Simulation summary

Task: estimate the DFT (PBEsol) result for RuCo2NiSi8 in #10 (biaxial ε_∥ = +1%, (001) plane).
Answer: longest distance from Co to its first shell of neighbours 2.348 Å and strain normal to the (001) plane -0.930 %

Q: What does DFT (PBEsol) give for FeCo2NiB4 in #6 (uniaxial [010] strain of +1%)?
A: The longest distance from Co to its first shell of neighbours is 2.150 Å and the mean transverse strain is -0.333 %.

Q: What does DFT (PBEsol) give for TaMoIr3Co3 in #38 (biaxial ε_∥ = -1.5%, (010) plane)?
A: The longest distance from Co to its first shell of neighbours is 2.932 Å and the strain normal to the (010) plane is 1.223 %.

Task: estimate the DFT (PBE) result for WCo7 in #25 (biaxial ε_∥ = +1%, (100) plane).
Answer: longest distance from Co to its first shell of neighbours 2.663 Å and strain normal to the (100) plane -0.796 %